First-principles data

At the GFN1-xTB (tight binding) level, Ti<sub>2</sub>SnMoS<sub>8</sub> (titanium tin molybdenum sulfide) [#12] shows a cell volume per atom of 19 Å^3/atom.